Task: estimate the PET-MAD-S 1.6 (machine-learned potential) result for tetragonal AgHg<sub>2</sub>AlS<sub>4</sub> (silver mercury aluminum sulfide) in I-42m, tetragonal.
Answer: min. optical phonon freq. at Γ (imag. as negative) 24.55 cm^-1, orientation-averaged phonon thermal conductivity at room temperature 0.449 W/(m K), lattice thermal conductivity perpendicular to the c axis at room temperature 0.465 W/(m K), κ<sub>L</sub>,c(300 K) 0.416 W/(m K) and directionally averaged lattice thermal conductivity at room temperature without isotope scattering 0.450 W/(m K)